DFT results

crystal, symmetry, experiment, functional, K_0 [GPa]
Ca3Fe4V6O24, P-1, -, r2SCAN+U, 92
NbV6W2, P-3m1, -, DFT (r2SCAN), 183
Be2 Fe10 Sc5 Y1, Imm2, -, DFT (r2SCAN), 105
O3 Os1 Tl1, R-3, -, DFT (r2SCAN), 32
Ni5 Sb1 Se2, I4/mmm, -, DFT (r2SCAN), 39
Ba1 Ca1 Si1, Pnma, -, r2SCAN+rVV10, 34
Be2 H11 Li14 Rh3, I4mm, -, DFT (r2SCAN), 48
Ca1 H6 Pt1, R-3m, -, DFT (r2SCAN), 45
niobium(IV) oxide, I4/mmm, NbO2 (I41/a): bulk modulus = 235 GPa, DFT-PBEsol, 71
CdGa6GeAs8, P-42m, -, DFT (r2SCAN), 69
Cu1 Hg1 O6 Se2, P21/c, -, DFT (r2SCAN), 36
SrFe4V2O12, R3m, -, r2SCAN+U, 135
B1 Be4 Li1 N4, Pmmn, -, DFT (r2SCAN), 214
CoBe2, P6/mmm, -, DFT (r2SCAN), 167
ordered Sn0.125Ge0.875P2, P2/m, -, DFT (r2SCAN), 18
Fe1 Ni1 O5 V1, C2/c, -, r2SCAN+U, 145